DFT results

compound, symmetry, theory, g(EF) [per eV per atom]
rhombohedral sodium cerium sulfide (Na₅Ce₃S₈), R-3m, r²SCAN, 0.88
tetragonal sodium nickel hydride (Na₂NiH₅), P4/mmm, r²SCAN, 0.076
tetragonal Mo-Pd-Al compound MoPd₆Al, P4/mmm, r²SCAN, 0.42
orthorhombic Cu-Zn compound CuZn, Pnma, r²SCAN, 0.28
monoclinic tantalum vanadium telluride (TaV₂Te₆), C2/m, r²SCAN+rVV10, 0.37
Ba3Rh2IrO9, R-3m, r²SCAN, 0.41
tetragonal La₈Si₅Sb, I-4, r²SCAN, 0.71
hexagonal Ca-Ni-Zn compound CaNi₄Zn, P-6m2, r²SCAN, 0.96
CuAu2Zn4, R-3m, r²SCAN, 0.27
tetragonal molybdenum nickel germanide (MoNi₁₂Ge₃), P4/mmm, r²SCAN, 0.58
tetragonal Ce₂NiO₂Se₂, P-4m2, r²SCAN, 0.76
Au14SnSb, Amm2, r²SCAN, 0.31
monoclinic strontium aluminum iridium oxide (Sr₆AlIr₂O₁₂), C2/m, r²SCAN, 0.056
tetragonal strontium copper tin germanide (Sr₂Cu₄SnGe₃), P-4m2, r²SCAN, 0.37
rhombohedral Ca-Pt-Ag compound Ca₃Pt₈Ag, R3m, r²SCAN, 0.58
rhombohedral Zr-Mn-Al compound Zr₂MnAl₃, R-3m, r²SCAN, 0.72
orthorhombic Mg-Au-Sn compound MgAu₈Sn₂, Immm, r²SCAN, 0.28
ZrNbCu2Sn4, P4mm, r²SCAN, 0.24
tetragonal scandium palladium germanide (ScPd₇Ge₂), I4/mmm, r²SCAN, 0.30
orthorhombic silver chromium uranium sulfide (AgCrUS₄), Imma, r²SCAN, 0.057
tetragonal Ca-Rh-Cu compound Ca₃Rh₂Cu, P4/mmm, r²SCAN, 0.40
tetragonal Ba-Au-In compound Ba₂Au₇In, P-4m2, r²SCAN, 0.39
hexagonal Y-Pt-In compound Y₃PtIn₅, P-62m, r²SCAN, 0.27
monoclinic Y-Fe-Al compound Y₄Fe₄Al, C2/m, r²SCAN, 0.52
δ3-MoN, -, r²SCAN, 0.34
ScFeSi2, Pbam, r²SCAN, 0.45
monoclinic Nb-Pd-Au compound NbPd₂Au₆, C2/m, r²SCAN, 0.61
SrHfTiIr2, I-4m2, r²SCAN, 0.77
cubic Tb-Fe-Ga compound Tb₄FeGa₁₂, Im-3m, r²SCAN, 0.25
orthorhombic yttrium chromium antimonide (YCrSb₃), Pbcm, r²SCAN, 0.39
orthorhombic barium oxide (Ba₃O), Cmme, r²SCAN+rVV10, 0.83
tetragonal V-Ni-Pt compound VNi₂Pt, I-4m2, r²SCAN, 0.71